{"formula": "RhPtNi2", "sg": "I-4m2", "case": "(100) surface, 3.6 Å film", "xc": "r²SCAN", "surface energy [J/m²]": 2.29}
{"formula": "Co2Ni2Cu", "sg": "P-3m1", "case": "(10-10) surface, 4.3 Å film", "xc": "EAM (force field)", "surface energy [J/m²]": 2.17}
{"formula": "ordered TiIn0.8Al0.2 (101) surface", "sg": "P4/mmm, no. 123", "case": "thickness t = 8.7 Å", "xc": "PBEsol", "surface energy [J/m²]": 1.74}
{"formula": "Pt3Cu7 (010) surface", "sg": "C2/m, no. 12", "case": "thickness t = 3.7 Å", "xc": "PBEsol", "surface energy [J/m²]": 1.96}
{"formula": "Cd5ZnTe6 (10-10) surface", "sg": "P31m, no. 157", "case": "thickness t = 6.8 Å", "xc": "PBEsol", "surface energy [J/m²]": 0.26}
{"formula": "ordered Ba0.5Sr0.5Au2 (11-20) surface", "sg": "P6/mmm, no. 191", "case": "thickness t = 9.5 Å", "xc": "LDA", "remark": "doubtful: it includes the strain energy of another functional's geometry", "surface energy [J/m²]": 0.88}
{"formula": "Co2NiSi3", "sg": "P-3m1", "case": "(11-20) surface, 7.8 Å film", "xc": "LDA", "remark": "doubtful: it includes the strain energy of another functional's geometry", "surface energy [J/m²]": 1.25}
{"formula": "VSiO3 (001) surface", "sg": "C2/c, no. 15", "case": "thickness t = 5.0 Å", "xc": "r2SCAN+D3(BJ)-ATM", "remark": "not the ground state; doubtful: it includes the strain energy of another functional's geometry", "surface energy [J/m²]": 1.59}